Simulation summary

MgZn4S4Te [R3m] (in the CdZn4S4Te lattice) was studied in HSEsol+SOC, where its calculated Eg (direct) equals 0.743 eV.
Within HSE06, Sr4PbTe3Se2 [Cm] (remark: doubtful: it includes the strain energy of another functional's geometry) is found to have an energy relative to the composition-weighted average of Sr4PbSe5 and Sr4PbTe5 in their I4/m forms of 17.14 meV/atom.
AlN [P42/mnm] (+1% biaxial strain in the (110) plane) was studied in r²SCAN, where its lowest optical phonon frequency at Γ (imaginary shown as negative) equals 134.2 cm⁻¹, its orientation-averaged phonon thermal conductivity at 300 K equals 229.7 W/mK, its lattice thermal conductivity perpendicular to the c axis at 300 K equals 199.3 W/mK, its lattice thermal conductivity parallel to c (300 K) equals 290.6 W/mK and its isotropic average of the lattice thermal conductivity tensor at 300 K in the absence of isotopic disorder equals 229.9 W/mK. In experiments on unstrained AlN (2H, P63mc), the thermal conductivity is 2.85 W/(cm K). In experiments on unstrained AlN (P63mc), the thermal conductivity is 250 W/(m K) (ceramic). In experiments on unstrained AlN (phase not stated), the thermal conductivity is 185 W/(m K) (ceramic, sintered with 5% YF3, yttrium aluminate second phase).
Pb4S2SeTe [Cm] was studied in PET-OMAD-S (machine-learned potential) (remark: without LO-TO splitting), where its top zone-centre optical mode equals 190 cm⁻¹.
Within r²SCAN, hexagonal titanium diboride is found to have a density of states N(E) averaged over approximately EF ± 0.4 eV of 0.135 states/eV per atom, an intraband plasma frequency ωp (isotropic average) of 3.705 eV, an intraband plasma frequency ωp (E ∥ ab) of 3.797 eV, a directionally averaged resistivity–mean free path product of 22.78 10⁻¹⁶ Ω m², a (ρλ)_ab of 20.93 10⁻¹⁶ Ω m² and a ρλ along the c-axis of 27.70 10⁻¹⁶ Ω m².
MgY4Ga3 [P4/mmm] was studied in PBEsol, where its enthalpy of formation equals -0.51 eV/atom.
Within WC, SrSi2 [R-3m] is found to have a density of states N(E) averaged over approximately EF ± 0.2 eV of 0.187 states/eV per atom.
V4Ni [C2/m] was studied in r²SCAN, where its enthalpy of formation equals -0.06 eV/atom.